compound  space group  theory  remark  result
Bi₆HfO₈(PO₄)₂  C2  DFT-r2SCAN  signs depend on the cell's orientation  electrons' part of the Pockels coefficient (r43) 0.15 pm/V; electrons' part of the Pockels coefficient (r32) 0.15 pm/V; electrons' part of the Pockels coefficient (r61) 0.05 pm/V; electrons' part of the Pockels coefficient (r22) 0.28 pm/V; electrons' part of the Pockels coefficient (r52) -0.01 pm/V; electrons' part of the Pockels coefficient (r41) 0.00 pm/V
beryllium monoxide  F4̄3m  DFT-r2SCAN  signs depend on the cell's orientation  electrons' part of the Pockels coefficient (r41) -0.08 pm/V
Na₆ZnS₄  P6₃mc  DFT-r2SCAN  signs depend on the cell's orientation  electrons' part of the Pockels coefficient (r33) -1.52 pm/V; electrons' part of the Pockels coefficient (r13) 0.34 pm/V; electrons' part of the Pockels coefficient (r51) 0.33 pm/V
Mg₂Cd₂Te₃Se  C2  r2SCAN and r2SCAN+rVV10  signs depend on the cell's orientation  electrons' part of the Pockels coefficient (r61) 2.29 pm/V; electrons' part of the Pockels coefficient (r32) -2.35 pm/V; electrons' part of the Pockels coefficient (r43) -2.35 pm/V; electrons' part of the Pockels coefficient (r12) 2.29 pm/V; electrons' part of the Pockels coefficient (r41) -1.56 pm/V; electrons' part of the Pockels coefficient (r52) -1.56 pm/V
Ba₃SnS₄  Pmm2  r2SCAN and r2SCAN+rVV10  signs depend on the cell's orientation  electrons' part of the Pockels coefficient (r51) 15.9 pm/V; electrons' part of the Pockels coefficient (r13) 13.2 pm/V; electrons' part of the Pockels coefficient (r33) 2.79 pm/V; electrons' part of the Pockels coefficient (r23) 0.01 pm/V; electrons' part of the Pockels coefficient (r42) 0.01 pm/V
Rb3BiO3  P213  DFT-r2SCAN  signs depend on the cell's orientation  electrons' part of the Pockels coefficient (r41) 0.05 pm/V
AgAlSeS  I2₁2₁2₁  DFT-r2SCAN  signs depend on the cell's orientation  electrons' part of the Pockels coefficient (r41) 0.83 pm/V; electrons' part of the Pockels coefficient (r63) 0.80 pm/V; electrons' part of the Pockels coefficient (r52) 0.85 pm/V
LiGe₂N₃  Cmc2₁  DFT-r2SCAN  signs depend on the cell's orientation  electrons' part of the Pockels coefficient (r13) -0.77 pm/V; electrons' part of the Pockels coefficient (r23) -0.32 pm/V; electrons' part of the Pockels coefficient (r51) -0.78 pm/V; electrons' part of the Pockels coefficient (r33) 0.75 pm/V; electrons' part of the Pockels coefficient (r42) -0.31 pm/V
Ba₂MgSb₂  Cmc2₁  r2SCAN and r2SCAN+rVV10  signs depend on the cell's orientation  electrons' part of the Pockels coefficient (r33) -0.23 pm/V; electrons' part of the Pockels coefficient (r23) 0.51 pm/V; electrons' part of the Pockels coefficient (r42) 0.48 pm/V; electrons' part of the Pockels coefficient (r13) -0.21 pm/V; electrons' part of the Pockels coefficient (r51) -0.22 pm/V
BaGeSe₂  Pmc2₁  r2SCAN and r2SCAN+rVV10  signs depend on the cell's orientation  electrons' part of the Pockels coefficient (r51) 2.44 pm/V; electrons' part of the Pockels coefficient (r13) 1.62 pm/V; electrons' part of the Pockels coefficient (r33) -0.13 pm/V; electrons' part of the Pockels coefficient (r42) 0.40 pm/V; electrons' part of the Pockels coefficient (r23) 0.38 pm/V
Ba₇Cl₂F₁₂  P6̄  DFT-r2SCAN  signs depend on the cell's orientation  electrons' part of the Pockels coefficient (r11) -0.09 pm/V; electrons' part of the Pockels coefficient (r22) -0.05 pm/V
CuZn₂AlS₄  I4̄2m  DFT-r2SCAN  signs depend on the cell's orientation  electrons' part of the Pockels coefficient (r41) 0.30 pm/V; electrons' part of the Pockels coefficient (r63) 0.30 pm/V
CdGaPS  R3m  DFT-r2SCAN  signs depend on the cell's orientation  electrons' part of the Pockels coefficient (r33) -3.06 pm/V; electrons' part of the Pockels coefficient (r22) 1.86 pm/V; electrons' part of the Pockels coefficient (r51) 1.16 pm/V; electrons' part of the Pockels coefficient (r13) 1.14 pm/V
BaAg₂HfSe₄  I222  r2SCAN and r2SCAN+rVV10  signs depend on the cell's orientation  electrons' part of the Pockels coefficient (r52) -1.40 pm/V; electrons' part of the Pockels coefficient (r41) -1.44 pm/V; electrons' part of the Pockels coefficient (r63) -1.32 pm/V
CuAu-ordered Ga₂AsP  -  DFT-r2SCAN  signs depend on the cell's orientation  electrons' part of the Pockels coefficient (r51) -2.43 pm/V; electrons' part of the Pockels coefficient (r13) -2.44 pm/V
CaLaMgNbO6  Cm  DFT-r2SCAN  signs depend on the cell's orientation  electrons' part of the Pockels coefficient (r62) -0.57 pm/V; electrons' part of the Pockels coefficient (r42) -0.29 pm/V; electrons' part of the Pockels coefficient (r21) -0.58 pm/V; electrons' part of the Pockels coefficient (r33) 0.46 pm/V; electrons' part of the Pockels coefficient (r23) -0.29 pm/V; electrons' part of the Pockels coefficient (r51) -0.41 pm/V